First-principles data

r2SCAN+rVV10//rev-vdW-DF2 run on Ru(0001) surface reaction step RuCl2(CO)3(s) + BH2(s) → RuCl(CO)3(s) + BH2Cl(s), with (s) denoting an adsorbed surface species (remark: this method puts whole depositions too far uphill) finished: reaction energy (each species adsorbed separately) = -0.50 eV
ωB97M-V//r2SCAN+rVV10 run on α-cristobalite SiO2(101) with single silanols (one OH per surface Si) at 4.9 per nm², reaction O-H* + Hf(NEtMe)4 → O-Hf(NEtMe)3* + HNEtMe (first ligand exchange), lateral cell area of 1.63 nm² (remark: not checked against measurements; other bonds change too) finished: reaction energy (from the separated reactants to the separated products) = -2.80 eV, reaction energy (from the separated reactants to the adsorbed products, before desorption) = -3.04 eV, desorption energy of the gaseous product = 0.24 eV
RPBE//rev-vdW-DF2 run on bond scission of adsorbed Al(CH3)Cl2 that gives Al(CH3)Cl* and Cl* on molybdenum (111) (remark: this method puts whole depositions too far uphill) finished: reaction energy (each species adsorbed separately) = -0.10 eV
optB88-vdW//rev-vdW-DF2 run on the reaction (Cp)* → CHCHCHCHCH* on Rh(111) (remark: not checked against measurements) finished: reaction energy (each species adsorbed separately) = 0.44 eV
RPBE//rev-vdW-DF2 run on bond scission of adsorbed CH2C(C)OH that gives CHC(C)OH* and H* on iridium (211) (remark: not checked against measurements) finished: reaction energy (each species adsorbed separately) = -0.88 eV
r2SCAN+rVV10//rev-vdW-DF2 run on the reaction TaBr3* → TaBr2* + Br* on Al-terminated Al3Ta(110) (remark: this method puts whole depositions too far uphill) finished: reaction energy (each species adsorbed separately) = -0.01 eV
r2SCAN+rVV10//rev-vdW-DF2 run on the reaction SiBr3N(CH3)2* → SiBr2N(CH3)2* + Br* on Si-terminated C54-TiSi2(111) (remark: not checked against measurements) finished: reaction energy (each species adsorbed separately) = -1.03 eV
r2SCAN+rVV10 run on bare W(110), reaction Hf(OtBu)4 → C16H35HfO4* + H* (by C-H scission; Hf(OtBu)4 = tetrakis(tert-butoxo)hafnium) at a full inhibitor layer of acetic acid (bound by AcOH → C2H3O2* + ½ H2; 7.4 per nm²), less one molecule per cell,, 1.48 nm² cell (remark: not checked against measurements) finished: reaction energy (from the separated reactants to the adsorbed products) = 2.28 eV
r2SCAN+rVV10//rev-vdW-DF2 run on C2H5* + O* -> C2H4* + OH* on Cu (111) (remark: not checked against measurements) finished: reaction energy (each species adsorbed separately) = -0.47 eV
optB88-vdW//r2SCAN+rVV10 run on amorphous HfO2 with 6.7 OH per nm², reaction O-H* + HfI4 → O-HfI3* + HI at a full inhibitor layer of butylphosphonic acid (bound by BuPO3H2 + OH* → PC4H10O3* + H2O; 3.3 per nm²), 1.19 nm² cell (remark: not checked against measurements; one patch of a glass that a learned potential made) finished: reaction energy (from the separated reactants to the separated products) = -0.62 eV
optB88-vdW//r2SCAN+rVV10 run on amorphous Si3N4 surface with 4.3 NH2 nm⁻² and 4.3 NH nm⁻², reaction N-H* + Ti(NMe2)4 → N-Ti(NMe2)3* + HNMe2 (Ti(NMe2)4 = tetrakis(dimethylamido)titanium) at a full inhibitor layer of acetylacetone (enol) (bound by Hacac + NH2* → C5H7O2* + NH3; 3.4 per nm²), less one molecule per cell,, slab cell with a surface area of 1.16 nm² (remark: not checked against measurements; its edge-sharing tetrahedra may be unusually reactive; one patch of a glass that a learned potential made; the slab has a lower form) finished: reaction energy (from the separated reactants to the adsorbed products) = 1.39 eV, reaction energy (from the separated reactants to the separated products) = 0.41 eV
HSE06-D3(BJ)//r2SCAN+rVV10 run on otherwise H-terminated Si(001)-(2×1), reaction GeH3* → GeH* + H2(g) (elimination from an adsorbed fragment; the group's H leaves with one of its own H atoms) at the two atoms of one dimer (Si-GeH3 and Si-H), lateral cell area of 2.36 nm² (remark: not checked against measurements; the surface rearranged as it relaxed) finished: reaction energy (to the separated products) = 1.45 eV, reaction energy (to the adsorbed products, before desorption) = 1.34 eV, desorption energy of the gaseous product = 0.11 eV
HSE06-D3(BJ)//r2SCAN+rVV10 run on a-Al2O3 (7.2 OH/nm²), reaction O-H* + SiH4 → O-SiH3* + H2, slab cell with a surface area of 1.11 nm² (remark: not checked against measurements; one patch of a glass that a learned potential made; other bonds change too; the slab has a lower form) finished: reaction energy (from the separated reactants to the adsorbed products) = -0.75 eV, reaction energy (from the separated reactants to the separated products) = -0.61 eV, desorption energy of the gaseous product = 0.14 eV
RPBE//rev-vdW-DF2 run on SiHCl(ads) → SiCl(ads) + H(ads) on hexagonal MoSi2(10-11) (Si termination) (remark: not checked against measurements) finished: reaction energy (each species adsorbed separately) = -0.48 eV